[PBEsol] Na3O4F (space group I4/mmm): volume = 12.0 Å3/atom
[AM05] TaLa2NaS4O2 (space group P1) (remark: doubtful): CBM effective mass = 0.94 m0
[GW (G0W0 from PBEsol)] Sr2BaPbTe4 (space group P2/m): calculated band gap = 2.49 eV
[r2SCAN] sphalerite zinc telluride, +1.5% biaxial strain in the (111) plane: strain energy = 3.995 meV/atom, average in-plane stress (tensile positive) = 1.516 GPa
[PBEsol] ordered Ga2Te1.5Se1.5 (space group P1) (remark: doubtful): static dielectric constant κ = 13.9
[HSEsol] NiZn2ScB (space group P4/mmm): volume = 13.2 Å3/atom
[DD-r²SCANH] Cu2CsF3 (space group Immm): calculated smallest valence-to-conduction band gap at the same k-point = 3.964 eV
[r2SCAN] C54 TiSi2 (space group Fddd): electronic density of states near the Fermi level (within about 0.4 eV) = 0.344 states/eV per atom